Calculated properties

At the PBEsol level, the barium strontium calcium telluride BaSrCa2Te8 (P422) shows an energy of mixing from BaCaTe4 and SrCaTe4 in the P4/nbm structure of 1.816 meV/atom.